We ran rev-vdW-DF2 on the reaction Pt(MeCp)(CH3)* → Pt(CH3)* + (MeCp)* on Si-terminated PtSi(011) (axes b < a < c) (remark: the saddle has no imaginary mode on a rigid slab) and found that its d(Pt–C) at the transition state for the bond being cleaved is 2.58 angstrom, its net Bader charge on the adsorbate in the activated complex is -0.99 e and its zero-point energy contribution to the forward activation barrier is -0.03 eV.